Simulation summary

When a (110)-oriented B2 ruthenium aluminide surface in Pm-3m (8.5 Å thick) is calculated with PBE+SOC, the density of states N(E) averaged over approximately E_F ± 0.2 eV is 0.877 states/eV per atom.
When RbC8 (rubidium graphite) in P6/mmm is calculated with PW91, the calculated bandgap is 0.00 eV. In experiments on RbC8 (Fddd), the band gap is 0 eV (a metal, no gap).
When In6As2SbP3 in Cm is calculated with DFT-PBE, the density of states N(E) averaged over approximately E_F ± 0.4 eV is 0.431 states/eV per atom.
When a 2D sheet of MoSeTe in P-3m1 (1 layer thick) is calculated with PBE+D3(BJ) (remark: doubtful), the electron affinity is 4.10 eV.
We ran DFT-PBEsol on a (10-10)-oriented wurtzite aluminum nitride surface (5.4 Å thick) and found that its IP is 5.72 eV. Experiment gives AlN (P63mc) an ionisation energy of 9.5 eV (air-exposed epitaxial film, unchanged after sputter and anneal, synchrotron ARUPS).
We ran MACE-MPA-0 (machine-learned potential) on a neutral O interstitial in HfN in P63/mmc (under -3% of biaxial strain in the (0001) plane, 36-atom cell, Hf-rich) and found that its E_form is -0.07 eV.
We ran DFT-PBEsol on a (010)-oriented HfZrTiN3 surface in Imm2 (8.9 Å thick) and found that its specific surface energy is 1.62 J/m².
We ran DFT-PBEsol on Hg3ZnCdSeTe4 in Cm and found that its formation energy referenced to the Cm phases of Hg3Zn2SeTe4 and Hg3Cd2SeTe4 is -1.825 meV atom⁻¹.